Simulation summary

According to LDA, tetragonal Ta-Nb-Mo-W compound Ta₄Nb₂Mo₃W₃ in No. 139 (remark: doubtful: it includes the strain energy of another functional's geometry) has a mixing enthalpy with respect to P4/mmm Ta₂NbMo₃ and P4/mmm Ta₂NbW₃ of 0.846 meV atom⁻¹.